Calculated properties

AM05+SOC gives WMnCrAl (F-43m) a net moment of 0.5 μB per atom.
LDA gives AgNi$_{6}$Sb (P$\bar{6}$m2) (lattice parameters set to Ni$_{6}$InSb values) a net moment of 0.1 μB per atom.